First-principles data

Compound & Case & Functional & Remark & Result \\
\hline
clean (0001) facet of Ru & reaction Ru(tmm)(CO)3 → Ru(tmm)(CO)2* + CO* (Ru(tmm)(CO)3 = tricarbonyl(trimethylenemethane)ruthenium) at a full inhibitor layer of (dimethylamino)dimethyl(octyl)silane (bound by SiMe2(nOct)(NMe2) → SiC12H28N* + ½ H2; 1.9 per nm²), 1.57 nm² supercell & r2SCAN+rVV10 & - & shorter of the two reacting Ru-C distances at the TS 2.70 Å; transition-state Ru-C distance of the reacting pairs, longer of the two 2.74 Å \\
clean TiN(100) surface & reaction RuCpEt(CO)2 → Ru(C5H5)Et(CO)* + CO* (RuCpEt(CO)2 = dicarbonyl(cyclopentadienyl)(ethyl)ruthenium) at a full inhibitor layer of bis(dimethylamino)dimethylsilane (bound by SiMe2(NMe2)2 → SiC4H12N* + C2H6N*; 1.1 per nm²), less one molecule per cell,, 1.78 nm² supercell & r2SCAN+rVV10 & an unconfirmed saddle; other bonds change too & reacting Ru···C separation at the transition state 2.44 Å; reacting C···Ti separation at the transition state 2.07 Å \\